Computed values

r²SCAN+rVV10 run on YAu2InSe5 (P-1) finished: formation energy = -0.80 eV/atom
r2SCAN run on manganese molybdate (I4_1md) finished: shear modulus = 66 GPa, Young's modulus = 173 GPa